Within PBEsol on HSE06 geometries, Al_Zn–V_Zn in zinc(II) oxide (ZnO) (charge +1, spin 1, about Cs symmetry, nucleus: Zn with 4 O at 1.94 to 2.00 Å, 2.0 Å from the atom with the most spin, mean of 2 alike, the lower in isotropic coupling's size of 2 such) is found to have an eQV_zz/h (⁶⁷Zn) of 11.4 MHz and a N↑ − N↓ in the atom's Voronoi cell of 0.016 electrons.

Within r2SCAN on HSE06 geometries, Sn_Ga–V_Zn in IGZO (InGaZnO4) (#10) (Ga and Zn ordered in rows, charge 0, spin 1/2, about C1 symmetry, nucleus: Zn with 4 O at 1.96 to 2.01 Å, 4.4 Å from the atom with the most spin) (remark: this charge is never the stable one) is found to have an eQV_zz/h (⁶⁷Zn) of 6.23 MHz and a N↑ − N↓ in the atom's Voronoi cell of 0.006 electrons.